First-principles data

(1̄11)-oriented monoclinic ZrO₂ after surface hydroxylation (4.5 × 10¹⁴ OH/cm² in bridging sites), surface Zr atom (bonded to 6 O, and to N of the adsorbate; 1.5 Å below the adsorbate-free surface's top heavy atom) beside the adsorbed product of the step O-Zr(C5H5)(NMe2)2* → O-ZrH(C5H5)(NMe2)* + MeN=CH2 (earlier: ZrCp(NMe2)3 binds at O-H and loses NMe2 as HNMe2), coverage 0.75 × 10¹⁴ cm⁻² | PBEsol ΔSCF on r²SCAN+rVV10 geometries (remark: its lab check passed, but had no case like this; its calibration, in a metal, may not carry over; the product may have lower forms; less sure for a transition metal in a compound) | BE(Zr 3d5/2) relative to E_vac of the surface prior to adsorption (single-line experimental calibration) 185.71 eV
a-HfO₂ with OH coverage of 6.7 nm⁻², Zr atom (in Cl3Zr; bonded to 3 Cl, and to 2 O of the surface) of the adsorbed product of the step O-H* + ZrCl4 → O-ZrCl3* + HCl, coverage 0.84 × 10¹⁴ cm⁻² | HSE06 ΔSCF on r²SCAN+rVV10 geometries (remark: its lab check passed, but had no case like this; one small patch, and a learned potential made the glass; its calibration, in a metal, may not carry over; the product may have lower forms; less sure for a transition metal in a compound) | BE(Zr 3d5/2) relative to E_vac of the surface prior to adsorption (single-line experimental calibration) 186.45 eV